Simulation summary

Crystal & System & Functional & Remark & Result \\
\hline
Si(100)-(2×1), with one H on each dimer atom & band of the C-C stretch of CH3 bonded to C (mixed with the rock of CH3 bonded to N; rock of CH3 bonded to C; one mode per cell) at the reacting site after the step Si-H* + Hf(NEtMe)4 → Si-NEtMe* + HfH(NEtMe)3, 1.2 nm² cell & r2SCAN+rVV10 & the product may have lower forms & mean bond distance of the stretching bonds 1.521 angstrom; interatomic force constant along the bond axis, from the Cartesian Hessian 18.2 eV/Å²; fraction of the band's vibrational character from the assigned motion 20 % \\
hydroxylated α-cristobalite SiO2(101) (single silanols, 4.9 OH/nm²) & band of the symmetric C-H stretch of CH2 bonded to C and N (the lower in wavenumber of 2 such; one mode per cell) at the reacting site after the step O-H* + Hf(NEtMe)4 → O-Hf(NEtMe)3* + HNEtMe, in-plane cell area of 1.6 nm² & r2SCAN+rVV10 & the product may have lower forms & mean bond distance of the stretching bonds 1.105 angstrom; interatomic force constant along the bond axis, from the Cartesian Hessian 26.4 eV/Å² \\
clean β-Si3N4(0001) surface & band of the C-H stretch of CH3 bonded to N (the 2nd highest in wavenumber of 3 such; one mode per cell) at the reacting site after the step Hf(NEtMe)4 → Hf(NEtMe)3* + NEtMe*, in-plane cell area of 1.5 nm² & rev-vdW-DF2 & the product may have lower forms & mean bond distance of the stretching bonds 1.113 angstrom \\